Pd4S (P-421c), (101) surface, ending in half a plane of Pd over Pd and 2 S
functional: DFT (r2SCAN)
work function: 4.93 eV

In$_2$Te (Cmcm), (001) face, outermost layer In$_2$Te, subsurface In$_2$Te
functional: r²SCAN+rVV10
work function: 4.41 eV